DFT results

## TiNb₂Ru in F4̄3m, external pressure of 9 GPa
PET-OMat-S (machine-learned potential) results
lowest q = 0 optical phonon frequency ν_opt (minus sign if imaginary): 195.3 cm-1

## CsCa2InCl6 in R3
TPSSh results
calculated E_g: 4.84 eV

## AgPd₂Sn in P4/mmm
PET-OMAD-S (machine-learned potential) results
volume: 16.3 A^3/atom

## AlSbAs₂ in Cm
HISS results
calculated E_g: 0.00 eV